Q: What does DFT (PBEsol) give for the (11-20) surface of Hf4CN3 in R-3m (6.4 Å film)?
A: The DOS near EF (about ±0.2 eV) is 0.449 states/eV per atom.

Q: What does DFT (r2SCAN) give for the (1 1 0) surface plane of TiNbRu2 in P4/mmm, No. 123 (film 4.3 angstroms in thickness) (remark: doubtful)?
A: The DOS near EF (about ±0.2 eV) is 0.750 states/eV per atom.

Task: estimate the DFT (PBE) result for the (1 1 0) surface plane of B2 AuZn (film 9.0 angstroms in thickness).
Answer: DOS near EF (about ±0.2 eV) 0.252 states/eV per atom

Task: estimate the DFT (PBE) result for the (1 1 0) surface plane of TaTiAl8 in P2/m, No. 10 (film 5.1 angstroms in thickness) (remark: doubtful).
Answer: DOS near EF (about ±0.2 eV) 0.646 states/eV per atom

Task: estimate the DFT (r2SCAN) result for L11 NiCu (remark: doubtful).
Answer: DOS near EF (about ±0.2 eV) 0.801 states/eV per atom

Task: estimate the DFT (r2SCAN) result for the (110) surface of TiTaGe2Si2 in F222 (4.2 Å film).
Answer: DOS near EF (about ±0.2 eV) 0.489 states/eV per atom

Task: estimate the DFT (r2SCAN) result for the (1 1 0) surface plane of RuNiAl2 in P4/mmm, No. 123 (film 10.5 angstroms in thickness).
Answer: DOS near EF (about ±0.2 eV) 0.474 states/eV per atom

Task: estimate the DFT (PBE) result for the (100) surface of InBi in P4/nmm (12.2 Å film) (remark: doubtful).
Answer: DOS near EF (about ±0.2 eV) 0.475 states/eV per atom

Task: estimate the DFT (r2SCAN) result for the (1 0 0) surface plane of Pd4S in P-42_1c, No. 114 (film 7.7 angstroms in thickness).
Answer: DOS near EF (about ±0.2 eV) 0.557 states/eV per atom

Q: What does DFT (PBEsol) give for the (1 1 0) surface plane of CrCo in P4/mmm, No. 123 (film 3.5 angstroms in thickness) (remark: doubtful)?
A: The DOS near EF (about ±0.2 eV) is 1.463 states/eV per atom.

Task: estimate the DFT (PBEsol) result for the (10-10) surface plane of HfTa2C3 in P-3m1, No. 164 (film 8.3 angstroms in thickness).
Answer: DOS near EF (about ±0.2 eV) 0.359 states/eV per atom

Task: estimate the DFT (r2SCAN) result for the (110) surface of Ni2GaAl in Fm-3m (8.1 Å film).
Answer: DOS near EF (about ±0.2 eV) 0.460 states/eV per atom